DFT results

| compound | space group | functional | theoretical smallest direct gap [eV] |
|---|---|---|---|
| SnAl2HfO6 | P4/mmm, No. 123 | HSE06@PBE | 3.157 |
| Zn3O2S | Imm2, No. 44 | GW (G0W0 from PBE) | 1.485 |